DFT results

Al3InTe4 in I-42m / DFT (PBEsol) / formation energy: -0.09 eV per atom
BaSrLa₄Cd₂O₁₀ in I422 / DFT (PBEsol) (remark: without LO-TO splitting) / highest optical phonon frequency at Γ: 627 1/cm